Computed values

Ga$_{4}$Al$_{2}$N$_{5}$P (Cm), neutral Ga on the Al site (next to 4 N), 36-atom cell, from the pure elements by r2SCAN+D4 (remark: doubtful: it includes the strain energy of another functional's geometry) => defect formation energy 1.74 eV
InGa$_{6}$Sb$_{7}$ (P1), neutral Ga vacancy (site 4 of 6), 28-atom cell, from the pure elements by PET-OMAD-S+D3(BJ) (machine-learned potential) => defect formation energy 1.84 eV